DFT results

At the r2SCAN+rVV10 level, a bilayer with LaOI on top of SnS₂ shows an interlayer binding energy of 10.7 meV/Å², an interlayer distance d of 3.60 Å and an interface dipole Δ of -0.0487 eV.

According to r2SCAN+rVV10, a bilayer with In2Se3-tet on top of WS₂ has an interlayer binding energy of 14.6 meV/Å², an interlayer distance d of 3.47 Å and an interface dipole Δ of -0.00967 eV.

At the r2SCAN+rVV10 level, TiNBr on Mo0.75W0.25S2 shows an interlayer binding energy of 13.6 meV/Å², an interlayer distance d of 3.44 Å and an interface dipole Δ of -0.0658 eV.

At the r2SCAN+rVV10 level, a bilayer with InSe on top of MoTeS shows an interlayer binding energy of 14.7 meV/Å², an interlayer distance d of 3.35 Å and an interface dipole Δ of -0.0572 eV.

At the r2SCAN+rVV10 level, CdBr2 on Bi2Se3 shows an interlayer binding energy of 10.9 meV/Å², an interlayer distance d of 3.44 Å and an interface dipole Δ of -0.0420 eV.

At the r2SCAN+rVV10 level, a bilayer with PtS₂ on top of MoTeS shows an interlayer binding energy of 16.2 meV/Å², an interlayer distance d of 3.31 Å and an interface dipole Δ of -0.0420 eV.

According to r2SCAN+rVV10, a bilayer with InOCl on top of SnS₂ has an interlayer binding energy of 9.69 meV/Å², an interlayer distance d of 3.35 Å and an interface dipole Δ of -0.00981 eV.

According to r2SCAN+rVV10, a bilayer with MoTeSe on top of HfNCl has an interlayer binding energy of 14.5 meV/Å², an interlayer distance d of 3.46 Å and an interface dipole Δ of 0.106 eV.

At the r2SCAN+rVV10 level, a bilayer with ZrNBr on top of HfNBr shows an interlayer binding energy of 14.1 meV/Å², an interlayer distance d of 3.50 Å and an interface dipole Δ of 0.00368 eV.

According to r2SCAN+rVV10, a bilayer with PtSSe on top of PtTe₂ has an interlayer binding energy of 14.6 meV/Å², an interlayer distance d of 3.59 Å and an interface dipole Δ of 0.0548 eV.

According to r2SCAN+rVV10, a bilayer with WSi₂N₄ on top of PtSTe has an interlayer binding energy of 16.8 meV/Å², an interlayer distance d of 3.62 Å and an interface dipole Δ of -0.171 eV.

At the r2SCAN+rVV10 level, a bilayer with PtSeS on top of Mo₀.₂₅W₀.₇₅S₂ shows an interlayer binding energy of 16.0 meV/Å², an interlayer distance d of 3.38 Å and an interface dipole Δ of 0.0437 eV.

According to r2SCAN+rVV10, a bilayer with Bi₂Se₃ on top of InSe has an interlayer binding energy of 12.6 meV/Å², an interlayer distance d of 3.40 Å and an interface dipole Δ of -0.00917 eV.

According to r2SCAN+rVV10, a bilayer with YOI on top of PtSe₂ has an interlayer binding energy of 12.1 meV/Å², an interlayer distance d of 3.69 Å and an interface dipole Δ of -0.145 eV.

According to r2SCAN+rVV10, a bilayer with AlOCl on top of GeS has an interlayer binding energy of 12.0 meV/Å², an interlayer distance d of 3.42 Å and an interface dipole Δ of -0.122 eV.

According to r2SCAN+rVV10, a bilayer with Mo₀.₅W₀.₅Se₂ on top of MoSe₂ has an interlayer binding energy of 17.3 meV/Å², an interlayer distance d of 3.55 Å and an interface dipole Δ of 0.00782 eV.